Compound & Symmetry & System & Theory & Remark & Intrinsic resistivity at 300 K [μΩ cm] \\
\hline
VWCN & Pmn2$_{1}$ & with the lattice vectors of NbWCN & PBEsol & doubtful & 29.4 \\
NbPt$_{2}$Zn$_{3}$ & P4/mmm & - & r2SCAN & - & 10.7 \\